Simulation summary

With r2SCAN, we obtain for Cd1 O4 Zn3 (P3m1) a mass density of 6.04 g cm⁻³, a decomposition energy (negative if stable) of 56 meV/atom and a cohesion energy of 3.59 eV/atom.
With r2SCAN, we obtain for As1 Ca1 Na1 O4 (Pnma) a mass density of 3.38 g cm⁻³, a decomposition energy (negative if stable) of -47 meV/atom and a cohesion energy of 4.76 eV/atom.
Calculations on Li2SrPbO4 (I-42m) with rev-vdW-DF2 yield a mass density of 5.81 g cm⁻³ and a decomposition energy (negative if stable) of 28 meV/atom.
With r2SCAN, we obtain for Ca2 Cu6 P5 (I4/mmm) a mass density of 5.27 g cm⁻³, a decomposition energy (negative if stable) of 1 meV/atom, a cohesion energy of 3.98 eV/atom and a Fermi-level density of states of 0.17 per eV per atom.
With r2SCAN, we obtain for Bi2 Sc6 Tc1 (P-62m) a mass density of 6.21 g cm⁻³, a decomposition energy (negative if stable) of -46 meV/atom, a cohesion energy of 4.44 eV/atom and a Fermi-level density of states of 0.47 per eV per atom.
With r2SCAN+rVV10, we obtain for BaRh2 (Fd-3m) a mass density of 9.52 g cm⁻³, a decomposition energy (negative if stable) of -1 meV/atom, a cohesion energy of 4.75 eV/atom and a Fermi-level density of states of 0.79 per eV per atom.
Calculations on C1 Hf3 Sn1 (Cmcm) with r2SCAN yield a mass density of 12.17 g cm⁻³, a decomposition energy (negative if stable) of -26 meV/atom, a cohesion energy of 6.71 eV/atom and a Fermi-level density of states of 0.41 per eV per atom.
Calculations on Ba2 Cl1 P1 (R-3m) with r2SCAN yield a mass density of 3.98 g cm⁻³, a decomposition energy (negative if stable) of -53 meV/atom and a cohesion energy of 4.15 eV/atom. In experiments on it, the density is 4.01 g/cm³ (anti-α-NaFeO2 type).
With r2SCAN+rVV10, we obtain for Bi7 O18 Ta3 (P1) a mass density of 9.50 g cm⁻³, a decomposition energy (negative if stable) of 1 meV/atom and a cohesion energy of 5.44 eV/atom. Experimentally, Bi7 O18 Ta3 (phase not stated) has a density of 9.395 g/cm³ (from XRD lattice parameters).
Calculations on C1 K2 N2 (C2/m) with optB86b-vdW yield a mass density of 2.22 g cm⁻³ and a decomposition energy (negative if stable) of -149 meV/atom.
Calculations on Cr1 O6 Y2 (I-42m) with r2SCAN yield a mass density of 4.45 g cm⁻³, a decomposition energy (negative if stable) of 8 meV/atom and a cohesion energy of 6.20 eV/atom.
With r2SCAN, we obtain for pyrochlore Dy2Sn2O7 a mass density of 8.00 g cm⁻³ and a decomposition energy (negative if stable) of -71 meV/atom.